{"compound": "trigonal Ga₂AlPSb₂", "space_group": "P3m1", "system": "ε_biax = -2% in the (101̄0) plane", "method": "PBEsol", "remark": "without LO-TO splitting", "top optical phonon [cm⁻¹]": 356}
{"compound": "monoclinic Zn₂Sn₂As₃Sb", "space_group": "C2", "system": "ε_biax = -0.8% in the (001) plane", "method": "SG4", "remark": "without LO-TO splitting", "top optical phonon [cm⁻¹]": 241}
{"compound": "tetragonal La₃ZnSn₂", "space_group": "P4/mmm", "method": "PET-MAD-S 1.6 (machine-learned potential)", "remark": "without LO-TO splitting", "top optical phonon [cm⁻¹]": 133}
{"compound": "hexagonal Ag₃AlB₈", "space_group": "P6/mmm", "method": "PET-OMAD-S (machine-learned potential)", "remark": "without LO-TO splitting", "top optical phonon [cm⁻¹]": 865}
{"compound": "monoclinic InAl₄As₂Sb₃", "space_group": "Cm", "system": "uniaxial [010] strain of +1%", "method": "r2SCAN", "remark": "without LO-TO splitting", "top optical phonon [cm⁻¹]": 341}
{"compound": "rhombohedral Ga₃Al₅As₈", "space_group": "R3m", "method": "PBEsol", "remark": "without LO-TO splitting", "top optical phonon [cm⁻¹]": 380}
{"compound": "rock-salt ScSe", "space_group": "Fm3̄m", "system": "ε_biax = +2% in the (001) plane", "method": "MACE-MPA-0 (machine-learned potential)", "remark": "without LO-TO splitting", "top optical phonon [cm⁻¹]": 197}
{"compound": "Ca3NF3", "space_group": "P21/m", "method": "r2SCAN", "remark": "without LO-TO splitting", "top optical phonon [cm⁻¹]": 510}
{"compound": "monoclinic RbSnH₂", "space_group": "C2", "system": "fixed RbGeH₂ cell", "method": "r2SCAN", "remark": "without LO-TO splitting", "top optical phonon [cm⁻¹]": 1624}
{"compound": "Mg4Au4GaHg3", "space_group": "P-43m", "method": "PBEsol", "remark": "without LO-TO splitting", "top optical phonon [cm⁻¹]": 233}
{"compound": "rhombohedral Ca₂Y₄SO₇", "space_group": "R3m", "method": "r2SCAN+D3(BJ)-ATM", "remark": "without LO-TO splitting", "top optical phonon [cm⁻¹]": 532}
{"compound": "hexagonal Ta₄Cr₃", "space_group": "P6/mmm", "method": "HSE06", "remark": "without LO-TO splitting", "top optical phonon [cm⁻¹]": 308}